DFT results

Calculations on a Hf atom (bonded to 6 O at 1.96 to 2.16 Å; 5.5 Å from the defect's centre; 1.4 Å into the amorphous HfO2 from the SiO2/HfO2 interface nearest the channel's lower face) at interstitial H (charge +1; 1.5 Å into the amorphous SiO2 from the Si/SiO2 interface at the channel's lower face) in a stack of HfO2/SiO2 on Si(110) with HSE (remark: one small model of the interface) yield an IAO-derived net atomic charge q(Hf) in the ground state of 1.57 e.